Simulation summary

formula; system; theory; remark; mean energy of the minority-spin Mo d level in the conduction band (above the valence band edge) [eV]; bottom of the minority-spin Mo d level in the conduction band (above the valence band edge) [eV]; top of the minority-spin Mo d level in the conduction band (above the valence band edge) [eV]; filling of the minority-spin Mo d level in the conduction band [%]; share on Mo of the minority-spin Mo d level in the conduction band [%]
Mo-doped In2O3 (Ia-3, 6.25% of In sites substituted, 1.9×10²¹ cm⁻³); periodically repeated neutral dopants, site with 6 O neighbors and point symmetry -3, r2SCAN lattice constants of the pristine host, no SOC; LAK on r2SCAN geometries; "not checked against measurements; another form is close in energy, and other methods may prefer it; dopant states pin the Fermi level, so the carrier count is an estimate"; 5.53; 5.14; 6.07; 0.0; 58
β-Ga2O3 (C2/m) containing Mo_Ga defects at 6.3×10²⁰ cm⁻³ (1.67% of all Ga sites); periodically repeated neutral dopants, site with 6 O neighbors, r2SCAN lattice constants of the pristine host, no SOC; DFT-r2SCAN; not checked against measurements; 5.47; 5.14; 5.72; 0.0; 60